DFT results

- pristine Ag(111), ordered monolayer of the phosphonic acid C6H7O3P (R-PO(OH)2 → RPO3* + H2, R = phenyl), Γ = 3.47 molecules nm⁻², 1/cell: BEEF-vdW on rev-vdW-DF2 geometries (remark: this kind of calculation missed its lab check; such changes were mostly too negative) ΔΦ 0.26 eV
- wurtzite AlN [P63mc], Ge on Al's site next to Li on Al's site, charge +1, spin 1, about C1 symmetry, nucleus: Al with 4 N at 1.87 to 1.89 Å, 1.89 Å from the atom with the most spin, mean of 2 alike: r2SCAN on HSE06 geometries (remark: the ground state is unsure) e²qQ/h of ²⁷Al 3.84 MHz, local spin population from Voronoi analysis -0.003 electrons
- tetragonal rutile SnO2, scandium incorporated on the tin sublattice, charge 0, spin 1/2, about Cs symmetry, nucleus: Sn with 6 O at 2.04 to 2.07 Å, 4.71 Å from the atom with the most spin: hybrid DFT (HSE06) (remark: the isotropic part lacks core polarization) a_iso(¹¹⁹Sn) 12.7 MHz, A_dip(¹¹⁹Sn) (A∥ = A_iso + 2A_dip) 0.27 MHz
- CH4(ads) → CH3(ads) + H(ads) on NbSi2(10-12) (Si termination, Si precoverage 15.6 nm⁻²), simulation cell of 1.53 nm² in the surface plane: harmonic transition-state theory on RPBE//rev-vdW-DF2 (remark: an adsorbed state may be short-lived; the layer has a lower arrangement that the search missed; the layer is metastable; may be too fast, as any rise to the separated fragments isn't counted; the reactant is unbound in this method, so this means little) log10 of the forward rate coefficient in s⁻¹ at 200 °C -9.3, log10 of the forward rate coefficient in s⁻¹ at 300 °C -5.9, log10 of the forward rate coefficient in s⁻¹ at 400 °C -3.5
- Zn_Se in free-standing monolayer 2H-WSe2: r2SCAN+rVV10 (remark: such values missed their lab check) (+/0) level relative to the valence band maximum 0.08 eV, (+/0) level's depth below the conduction band minimum 1.62 eV, absolute (+1/0) transition level (vacuum level = 0) -5.26 eV, (0/−) level relative to the valence band maximum 1.28 eV, (0/−) level's depth below the conduction band minimum 0.42 eV, absolute (0/-1) transition level (vacuum level = 0) -4.07 eV
- B1 MgO, complex of fluorine incorporated on the oxygen sublattice and scandium incorporated on the magnesium sublattice, ground-state structure at each charge state q: DD-r2SCAN (remark: the spin is unsure; the supercell may bias an open shell's anisotropy; not checked against measurements) (dE_f/dε_∥)_min over orientations, (001) biaxial strain, tension positive, q = 0 -255 meV/%, max. slope of formation energy vs. (001) biaxial tensile strain across orientational variants of the defect, charge 0 -177 meV/%, strain derivative of the defect formation energy for uniaxial stress along [110] (tensile strain positive), charge state 0, minimum over defect orientations -157 meV/%, strain sensitivity of the defect formation energy under [110] uniaxial tensile stress, signed maximum over orientations (q = 0) -50 meV/%
- V adatom on Ir(111): transition-state theory on PBEsol with r2SCAN+rVV10's prefactor (remark: the same calculation in r2SCAN+rVV10 missed its lab check on barriers) single-path hopping rate in the most favourable direction at 25 °C 9300 s⁻¹, single-path hopping rate in the most favourable direction at 100 °C 550000 s⁻¹, single-path hopping rate in the most favourable direction at 250 °C 5.9e+07 s⁻¹, single-path hopping rate in the most favourable direction at 400 °C 7.8e+08 s⁻¹
- SnSSe monolayer (S-Sn-Se from the bottom) on PtSe2, the upper layer displaced by 7/12 of the long diagonal of the cell relative to AbC CbA stacking, in-plane positions lettered from the bottom up, anions as capitals, layers strained to match, AbC AcB corresponds to 1/3: r2SCAN+rVV10 (remark: not checked against measurements) total energy relative to the AbC AcB stacking 0.52 meV per unit cell, interlayer gap Δz between the interfacial atomic planes 3.108 angstrom, out-of-plane potential difference (top minus bottom, in vacuum) 275.2 mV